First-principles data

r²SCAN+rVV10 run on a free-standing (001) film of 6 cation layers cut from antipolar orthorhombic (Pbca) Hf0.5Zr0.5O2, indexed on a 10.0 × 5.2 × 5.1 Å cell, Hf and Zr in alternate planes, bare, doped with 1 Sr for Hf and 1 O vacancy per 53 Å² cell, dopants in the middle layers (remark: not checked against measurements; the doped film is only metastable; the k-mesh can miss a band edge) finished: ionization energy (IE) on the side with the higher vacuum energy = 7.34 eV, depth of the valence band maximum below the lower of the two surface vacuum levels = 7.09 eV, χ (face with higher E_vac) = 3.35 eV, electron affinity of the surface with the lower vacuum level = 3.09 eV, theoretical electronic band gap (counting any surface states) = 4.0 eV
one-shot HSE06 on r²SCAN+rVV10 orbitals and geometries run on unsupported monoclinic θ-Al₂O₃(010) film (C2/m, 10 cation layers), 6 adsorbed H₂O per face per 64 Å² surface unit cell, indices based on a 11.8 × 2.9 × 5.6 Å unit cell (remark: this method missed its lab check; sensitive to the arrangement of H; the k-mesh can miss a band edge) finished: ionization energy from the bulk VBM averaged over both surfaces = 6.63 eV
one-shot HSE06 on r²SCAN+rVV10 orbitals and geometries run on M-phase (P21/c) ZrO₂ (001) film with 6 layers of metal ions and vacuum on both sides, 2×1 cell, bare, doped with 1 N for O and 1 F for O per 54 Å² cell, dopants in the middle layers (remark: not checked against measurements; the k-mesh can miss a band edge) finished: ionization energy (IE) on the side with the higher vacuum energy = 8.48 eV, depth of the valence band maximum below the lower of the two surface vacuum levels = 8.35 eV, χ (face with higher E_vac) = 3.47 eV, electron affinity of the surface with the lower vacuum level = 3.34 eV, theoretical electronic band gap (counting any surface states) = 5.0 eV
one-shot HSE06 on r²SCAN+rVV10 orbitals and geometries run on M-phase (P21/c) ZrO₂ (001) film with 6 layers of metal ions and vacuum on both sides, (2×1) surface supercell, unpassivated, 2 Al_Zr + 1 V_O per 54 Å², dopants in the top cation layer (remark: not checked against measurements; the k-mesh can miss a band edge) finished: ionization energy of the surface near the dopants = 8.58 eV, E_vac − E_VBM at the far surface = 8.55 eV, electron affinity E_ea of the film face nearer the dopant atoms = 3.34 eV, E_vac − E_CBM at the far surface = 3.32 eV, theoretical electronic band gap (counting any surface states) = 5.2 eV
one-shot HSE06 on r²SCAN+rVV10 orbitals and geometries run on freestanding (0001)-oriented film of wurtzite ZnO (P63mc, 7 cation layers thick), 2×2 cell, with 2 × (OH⁻ added on the positive face and H⁺ added on the negative face), doped with 1 Ga for Zn and 1 N for O per 36 Å² cell, dopants in the outermost cation layer at the polarization's negative face (remark: not checked against measurements; sensitive to the arrangement of H; the k-mesh can miss a band edge) finished: ionization potential of the positively poled surface = 5.32 eV, ionization energy (IE) at the face with negative polarization charge = 5.72 eV, P+ surface electron affinity = 2.68 eV, EA (negative polar face) = 3.08 eV, theoretical electronic band gap (counting any surface states) = 2.6 eV
r²SCAN+rVV10 run on a free-standing (011) film of 8 cation layers cut from monoclinic (P21/c) Hf0.5Zr0.5O2, Hf and Zr in alternate planes, with 3 NH3 taken up on each face per 38 Å² cell (remark: the same calculation in HSE06 missed its lab check; sensitive to the arrangement of H; the k-mesh can miss a band edge) finished: E_vac − E_VBM(bulk) on the side with the higher vacuum level = 4.45 eV, E_vac − E_VBM(bulk) on the side with the lower vacuum level = 4.39 eV
one-shot HSE06 on r²SCAN+rVV10 orbitals and geometries run on freestanding ZrO₂ membrane with (001) faces and 6 cation layers, derived from the polar oIII polymorph (Pca2_1), 1 Ce_Zr per 1×2 surface cell (53 Å²) in cation layer 1 from the P+ surface, 2 × (OH⁻ on P+, H⁺ on P−) adsorbed per cell, polar axis ∥ [001] (remark: not checked against measurements; sensitive to the arrangement of H; the k-mesh can miss a band edge) finished: ionization potential of the positively poled surface = 7.52 eV, ionization energy (IE) at the face with negative polarization charge = 6.60 eV, P+ surface electron affinity = 2.90 eV, EA (negative polar face) = 1.98 eV, theoretical electronic band gap (counting any surface states) = 4.6 eV
one-shot HSE06 on r²SCAN+rVV10 orbitals and geometries run on a free-standing (010) film of 6 cation layers cut from polar orthorhombic (Pca21) ZrO2, polar axis c, 2×1 cell, bare, doped with 2 La for Zr and 1 O vacancy per 54 Å² cell, dopants in the second cation layer (remark: not checked against measurements; the k-mesh can miss a band edge) finished: ionization energy of the surface near the dopants = 8.11 eV, E_vac − E_VBM at the far surface = 8.77 eV, electron affinity E_ea of the film face nearer the dopant atoms = 2.87 eV, E_vac − E_CBM at the far surface = 3.52 eV, theoretical electronic band gap (counting any surface states) = 5.2 eV
r²SCAN+rVV10 run on t-Hf₀.₅Zr₀.₅O₂ (101) slab in vacuum (P42/nmc, 6 cation layers), indexed on a 3.6 × 3.6 × 5.2 Å cell, Hf and Zr in alternate planes, with 2 H2O taken up on each face, doped with 2 Y for Hf and 1 O vacancy per 45 Å² cell, dopants in the middle layers (remark: not checked against measurements; sensitive to the arrangement of H; the k-mesh can miss a band edge) finished: ionisation energy at the face with the higher vacuum level before doping = 6.89 eV, I_P at the lower-vacuum-level face (pre-doping) = 6.34 eV, electron affinity at the face with the higher pre-doping vacuum level = 2.68 eV, E_A at the face with the lower vacuum level prior to doping = 2.12 eV, theoretical electronic band gap (counting any surface states) = 4.2 eV
one-shot HSE06 on r²SCAN+rVV10 orbitals and geometries run on (001) slab in vacuum with 6 cation layers cleaved from bulk α-PbO₂-type TiO₂ (space group Pbcn), planes indexed in a 4.5 × 5.5 × 4.9 Å lattice, (2×1) surface mesh, loading of 5 H₂O/50 Å² on each face (remark: this method missed its lab check; some molecules are loosely bound and turn easily; sensitive to the arrangement of H; the k-mesh can miss a band edge) finished: ionization energy from the bulk VBM averaged over both surfaces = 7.34 eV
one-shot HSE06 on r²SCAN+rVV10 orbitals and geometries run on M-phase (P21/c) ZrO₂ (1̄11) film with 6 layers of metal ions and vacuum on both sides, clean film with 1 Ca on the Zr sublattice and 1 O vacancy per cell (A = 44 Å²), Ca in the center layers (remark: not checked against measurements; the k-mesh can miss a band edge) finished: ionization energy (IE) on the side with the higher vacuum energy = 7.61 eV, depth of the valence band maximum below the lower of the two surface vacuum levels = 7.52 eV, χ (face with higher E_vac) = 2.89 eV, electron affinity of the surface with the lower vacuum level = 2.81 eV, theoretical electronic band gap (counting any surface states) = 4.7 eV
one-shot HSE06 on r²SCAN+rVV10 orbitals and geometries run on freestanding (0001)-oriented film of wurtzite GaN (P63mc, 7 cation layers thick), 2×2 supercell, 3 × (OH⁻ on the +P face, H⁺ on the −P face), 1 In_Ga per 35 Å² cell in the middle layers (remark: not checked against measurements; sensitive to the arrangement of H; the k-mesh can miss a band edge) finished: ionization potential of the positively poled surface = 5.63 eV, ionization energy (IE) at the face with negative polarization charge = 4.78 eV, P+ surface electron affinity = 2.65 eV, EA (negative polar face) = 1.81 eV, theoretical electronic band gap (counting any surface states) = 3.0 eV